compound & space group & method & result & observed \\
\hline
Zr$_{2}$GeAs & Cmcm, #63 & DFT-r2SCAN & mass per unit volume 6.99 g cm⁻³; energy relative to competing phases 46 meV/atom; cohesive energy 5.59 eV/atom; density of states at the Fermi level 0.52 per eV per atom & - \\
palmierite-type barium orthovanadate & - & DFT-r2SCAN & mass per unit volume 5.16 g cm⁻³; energy relative to competing phases -141 meV/atom; cohesive energy 6.08 eV/atom & density 5.14 g/cm³ \\
Zr$_{2}$SiSe & Cmcm, #63 & DFT-r2SCAN & mass per unit volume 6.31 g cm⁻³; energy relative to competing phases 42 meV/atom; cohesive energy 5.87 eV/atom; density of states at the Fermi level 0.44 per eV per atom & - \\
Ni21InB20 & Pm-3m & DFT-r2SCAN & mass per unit volume 7.21 g cm⁻³; energy relative to competing phases 5 meV/atom; cohesive energy 5.57 eV/atom; density of states at the Fermi level 0.40 per eV per atom & - \\
Mg3Mn2(CN2)5 & C2/m & r2SCAN+rVV10 & mass per unit volume 2.91 g cm⁻³; energy relative to competing phases 4 meV/atom; cohesive energy 5.55 eV/atom & - \\
orthorhombic perovskite NdRuO$_{3}$ & - & DFT-r2SCAN & mass per unit volume 7.98 g cm⁻³; energy relative to competing phases 48 meV/atom & - \\
Mg6Zr21C26 & Fm-3m & DFT-r2SCAN & mass per unit volume 5.61 g cm⁻³; energy relative to competing phases 225 meV/atom; cohesive energy 6.75 eV/atom; density of states at the Fermi level 0.44 per eV per atom & - \\
gamma-TiCu & - & DFT-r2SCAN & mass per unit volume 6.56 g cm⁻³; energy relative to competing phases -10 meV/atom; cohesive energy 4.43 eV/atom; density of states at the Fermi level 0.58 per eV per atom & TiCu (amorphous): density 6.25 g/cm³ \\
IrAl$_{3}$ & P6$_{3}$/mmc, #194 & DFT-r2SCAN & mass per unit volume 7.42 g cm⁻³; energy relative to competing phases -15 meV/atom; cohesive energy 5.22 eV/atom; density of states at the Fermi level 0.22 per eV per atom & - \\
InTeI & P2$_{1}$/c, #14 & r2SCAN+rVV10 & mass per unit volume 5.24 g cm⁻³; energy relative to competing phases -27 meV/atom; cohesive energy 2.73 eV/atom & density 5.07 g/cm³ (monoclinic, experimental density, not X-ray) \\
K2Cu3Ni6O18 & Cmcm & DFT-r2SCAN & mass per unit volume 3.77 g cm⁻³; energy relative to competing phases 53 meV/atom; cohesive energy 4.10 eV/atom & - \\
LiMg$_{2}$Al$_{2}$PTe$_{4}$ & P2$_{1}$/c, #14 & DFT-r2SCAN & mass per unit volume 3.66 g cm⁻³; energy relative to competing phases 84 meV/atom; cohesive energy 3.30 eV/atom & - \\
ScThO$_{3}$ & Pnma, #62 & r2SCAN+rVV10 & mass per unit volume 8.13 g cm⁻³; energy relative to competing phases 226 meV/atom; cohesive energy 7.47 eV/atom; density of states at the Fermi level 0.18 per eV per atom & - \\
KPd2 & Fd-3m & DFT-r2SCAN & mass per unit volume 7.00 g cm⁻³; energy relative to competing phases -49 meV/atom; cohesive energy 3.07 eV/atom; density of states at the Fermi level 0.60 per eV per atom & - \\
YFeGe2O7 & P21/c & r2SCAN+U & mass per unit volume 5.00 g cm⁻³; energy relative to competing phases 31 meV/atom & - \\
RhPd$_{4}$HgCd$_{4}$ & R3m, #160 & HSE06+D3 & mass per unit volume 12.16 g cm⁻³; energy relative to competing phases 16 meV/atom & - \\
Ni$_{2}$TiSi$_{2}$O$_{8}$ & P2$_{1}$, #4 & r2SCAN+U & mass per unit volume 4.17 g cm⁻³; energy relative to competing phases 68 meV/atom & - \\
GaAl3N4 & I-42m & DFT-r2SCAN & mass per unit volume 4.03 g cm⁻³; energy relative to competing phases 19 meV/atom; cohesive energy 5.46 eV/atom & - \\
K$_{2}$CoTe$_{3}$O$_{12}$ & R-3m, #166 & r2SCAN+U & mass per unit volume 4.81 g cm⁻³; energy relative to competing phases -5 meV/atom & - \\
Al4RhF15 & R-3c & DFT-r2SCAN & mass per unit volume 3.80 g cm⁻³; energy relative to competing phases 20 meV/atom; cohesive energy 5.09 eV/atom & - \\
LiZr$_{2}$Zn$_{3}$ & R-3m, #166 & DFT-r2SCAN & mass per unit volume 6.37 g cm⁻³; energy relative to competing phases 63 meV/atom; cohesive energy 3.13 eV/atom; density of states at the Fermi level 0.46 per eV per atom & - \\
HgAlPSe & Pca2$_{1}$, #29 & r2SCAN+rVV10 & mass per unit volume 5.88 g cm⁻³; energy relative to competing phases 33 meV/atom; cohesive energy 3.19 eV/atom & - \\
Sc$_{4}$ZrNb$_{3}$Al$_{6}$ & P6mm, #183 & DFT-r2SCAN & mass per unit volume 4.54 g cm⁻³; energy relative to competing phases -3 meV/atom; cohesive energy 4.91 eV/atom; density of states at the Fermi level 0.58 per eV per atom & - \\
Ni$_{3}$Mo$_{4}$O$_{15}$ & P-1, #2 & r2SCAN+U+rVV10 & mass per unit volume 5.44 g cm⁻³; energy relative to competing phases 39 meV/atom & - \\
corundum-type cobalt(III) oxide & - & DFT-r2SCAN & mass per unit volume 6.54 g cm⁻³; energy relative to competing phases -39 meV/atom; cohesive energy 4.92 eV/atom & Co2O3 (hexagonal): density 5.18 g/cm³ \\
Cu3AuSn & P213 & DFT-r2SCAN & mass per unit volume 10.74 g cm⁻³; energy relative to competing phases 176 meV/atom; cohesive energy 3.55 eV/atom; density of states at the Fermi level 0.39 per eV per atom & - \\
Si4BC4P & R3m & DFT-r2SCAN & mass per unit volume 3.14 g cm⁻³; energy relative to competing phases 59 meV/atom; cohesive energy 6.14 eV/atom & - \\
Ir$_{4}$Si$_{3}$Te & P2$_{1}$/c, #14 & DFT-r2SCAN & mass per unit volume 12.02 g cm⁻³; energy relative to competing phases 89 meV/atom; cohesive energy 6.15 eV/atom; density of states at the Fermi level 0.22 per eV per atom & - \\
CsNaLiSb & R-3m, #166 & r2SCAN+rVV10 & mass per unit volume 3.44 g cm⁻³; energy relative to competing phases 50 meV/atom; cohesive energy 2.17 eV/atom & - \\
PbLu3Bi8Sc4Te24 & R3m & r2SCAN+rVV10 & mass per unit volume 7.04 g cm⁻³; cohesive energy 3.62 eV/atom; density of states at the Fermi level 0.243 per eV per atom & - \\
Sb2Se3 & P21/c & r2SCAN+rVV10 & mass per unit volume 5.57 g cm⁻³; energy relative to competing phases 25 meV/atom; cohesive energy 3.00 eV/atom & Sb2Se3 (Pnma): cohesive energy 2.82 eV per atom (heats of formation); Sb2Se3 (orthorhombic, Pnma): density 5.81 g/cm³ \\
Sr$_{2}$Cd(PO$_{4}$)$_{2}$ & R3, #146 & DFT-r2SCAN & mass per unit volume 4.95 g cm⁻³; energy relative to competing phases 25 meV/atom; cohesive energy 5.39 eV/atom & - \\